HfZrN<sub>2</sub> in P4/mmm, +2% uniaxial strain along [100] | SevenNet-0 (machine-learned potential) | energy relative to the unstrained cell 3.366 meV/atom | uniaxial stress, positive in tension 4.560 GPa
BaSrZr2O6 in P4/mmm, +1.8% shear strain between [100] and [001] | r²SCAN | energy relative to the unstrained cell 1.235 meV/atom | shear stress 1.512 GPa
TiSiC<sub>2</sub> in P3m1, +2% biaxial strain in the (0001) plane, other dimensions held | GGA-PBEsol | energy relative to the unstrained cell 12.47 meV/atom | mean in-plane stress, positive in tension 8.378 GPa
Cd<sub>3</sub>Hg<sub>3</sub>S<sub>4</sub>Se<sub>2</sub> in Cm, -0.8% uniaxial strain along [100] | Stillinger-Weber (force field) | energy relative to the unstrained cell 0.414 meV/atom | uniaxial stress, positive in tension -0.634 GPa
NaLiFe<sub>2</sub>P<sub>2</sub> in P4mm, +1% biaxial strain in the (001) plane, other dimensions held | PET-MAD-S 1.6 (machine-learned potential) | energy relative to the unstrained cell 1.691 meV/atom | mean in-plane stress, positive in tension 1.845 GPa
β-InSe in P63/mmc, +0.8% biaxial strain in the (0001) plane | MACE-MPA-0+D3(BJ) (machine-learned potential) | energy relative to the unstrained cell 1.024 meV/atom | mean in-plane stress, positive in tension 0.661 GPa
Li2CuSb in F-43m, +2% biaxial strain in the (001) plane | revPBE | energy relative to the unstrained cell 2.274 meV/atom | mean in-plane stress, positive in tension 1.138 GPa
SiGe in Pm, -1.6% uniaxial strain along [010] | GFN1-xTB (tight binding) | energy relative to the unstrained cell 2.148 meV/atom | uniaxial stress, positive in tension -1.879 GPa
1T-HfS<sub>2</sub> in P-3m1, +1% uniaxial strain along [1-100] | r2SCAN+D3(BJ)-ATM | energy relative to the unstrained cell 1.000 meV/atom | uniaxial stress, positive in tension 1.416 GPa
WMo<sub>5</sub> in P2/m, -1.5% uniaxial strain along [100], other dimensions held | GGA-PBEsol (remark: doubtful) | energy relative to the unstrained cell 5.131 meV/atom
W7Mo in C2/m, -2.4% biaxial strain in the (001) plane | EAM (force field) | energy relative to the unstrained cell 32.90 meV/atom | mean in-plane stress, positive in tension -14.17 GPa
LiAg<sub>3</sub>Cl<sub>2</sub>Br<sub>2</sub> in P4mm, +2% uniaxial strain along [100] | PET-OMAD-S (machine-learned potential) | energy relative to the unstrained cell 0.722 meV/atom | uniaxial stress, positive in tension 0.547 GPa
Cu<sub>4</sub>In<sub>3</sub>GaO<sub>8</sub> in P2/m, +1% uniaxial strain along [100] | PET-OMAD-S (machine-learned potential) | energy relative to the unstrained cell 0.563 meV/atom | uniaxial stress, positive in tension 1.387 GPa
Ti<sub>3</sub>Se<sub>2</sub>O<sub>4</sub> in C2, -3% biaxial strain in the (001) plane | GGA-PBE | energy relative to the unstrained cell 6.001 meV/atom | mean in-plane stress, positive in tension -1.213 GPa
BiScO<sub>3</sub> in Pnma, +3% uniaxial strain along [100] | GGA-PBEsol | energy relative to the unstrained cell 6.459 meV/atom | uniaxial stress, positive in tension 5.557 GPa
In<sub>4</sub>GaAlAs<sub>6</sub> in P3m1, +2.4% biaxial strain in the (0001) plane, other dimensions held | DFT-LDA | energy relative to the unstrained cell 13.19 meV/atom | mean in-plane stress, positive in tension 3.283 GPa
ScPb2NbO6 in Pmm2, -3% biaxial strain in the (010) plane | SevenNet-l3i5 (machine-learned potential) | energy relative to the unstrained cell 16.49 meV/atom | mean in-plane stress, positive in tension -6.581 GPa
CdTe<sub>5</sub> in Pmna, +1% uniaxial strain along [010], other dimensions held | PBE+D3(BJ) (remark: doubtful) | energy relative to the unstrained cell 0.833 meV/atom
Zn<sub>2</sub>SeTe in R3m, +2% uniaxial strain along [0001] | GGA-PBEsol | energy relative to the unstrained cell 2.596 meV/atom | uniaxial stress, positive in tension 1.752 GPa
Na<sub>2</sub>Bi<sub>2</sub>S<sub>3</sub>Se in Imm2, -1.2% uniaxial strain along [010] | GGA-PBE | energy relative to the unstrained cell 1.432 meV/atom | uniaxial stress, positive in tension -1.490 GPa
YInN2 in P4/mmm, -2% biaxial strain in the (001) plane | r²SCAN | energy relative to the unstrained cell 12.79 meV/atom | mean in-plane stress, positive in tension -7.535 GPa
vacancy-ordered double perovskite Rb<sub>2</sub>SnCl<sub>6</sub>, +3% uniaxial strain along [110], other dimensions held | GGA-PBEsol | energy relative to the unstrained cell 1.582 meV/atom | uniaxial stress, positive in tension 0.550 GPa
Ti<sub>3</sub>CN<sub>2</sub> in C2/m, -2% biaxial strain in the (001) plane | PET-OMat-S (machine-learned potential) | energy relative to the unstrained cell 13.66 meV/atom | mean in-plane stress, positive in tension -11.49 GPa
Zn<sub>2</sub>SnO<sub>4</sub> in Pbam, +1% biaxial strain in the (001) plane, other dimensions held | r²SCAN | energy relative to the unstrained cell 2.471 meV/atom | mean in-plane stress, positive in tension 3.619 GPa